{"compound": "Ho3In", "space_group": "Pm-3m", "method": "r2SCAN", "remark": "4f moments left out", "maximum on-site magnetic moment [μB]": 0.33, "μ_0M_s [T]": 0.15, "absolute DOS spin polarization at E_F [%]": 40, "energy of the lowest non-ferromagnetic order relative to the ferromagnetic state [meV per magnetic atom]": 9}
{"compound": "SrAgAu4", "space_group": "#216", "method": "r²SCAN with the coupling to phonons", "γ (r2SCAN) [mJ/(mol K²)]": 5.44}